DFT results

low-density amorphous InGaZnO4 (5.24 g/cm³), O atom (bonded to 2 In and 1 Ga at 1.82 to 2.14 Å), pristine, quenched model 3; LAK on r2SCAN geometries (remark: such values missed their lab check; a learned potential made the glass); electric quadrupole coupling constant C_Q of the O-17 nucleus: 4.39 MHz